Computed values

Crystal & Space group & Functional & Remark & V$_2$O$_5$–Nb$_2$O$_5$ mixing energy (Pmmn endmembers as reference) [meV atom⁻¹] \\
\hline
NbV3O10 & Pm & PET-OMAD-S+D3(BJ) (machine-learned potential) & doubtful: the cell and its end members may not have kept one structure & 14.74 \\